DFT results

A vacancy of Al next to interstitial H in wurtzite AlN (P63mc) (charge 0, spin 1, about Cs symmetry, nucleus: Al with 4 N at 1.84 to 1.92 Å, 4.55 Å from the atom with the most spin) was studied in hybrid DFT (HSE06) (remark: the isotropic part lacks core polarization), where its ²⁷Al principal hyperfine constant A_ii (smallest in magnitude) equals -3.17 MHz, its intermediate-magnitude principal value of the ²⁷Al hyperfine tensor equals -4.68 MHz and its largest-magnitude principal value of the ²⁷Al hyperfine tensor equals -4.68 MHz.
Within hybrid DFT (HSE06), a Cl–vacancy defect pair (Cl_O–V_Al) in α-Al2O3 (charge +1, spin 1/2, about C1 symmetry, nucleus: Al with 6 O at 1.80 to 1.98 Å, 1.92 Å from the atom with the most spin) (remark: the ground state is unsure; the isotropic part lacks core polarization) is found to have a ²⁷Al principal hyperfine constant A_ii (smallest in magnitude) of -12.5 MHz, an intermediate-magnitude principal value of the ²⁷Al hyperfine tensor of -14.6 MHz and a largest-magnitude principal value of the ²⁷Al hyperfine tensor of -15.3 MHz.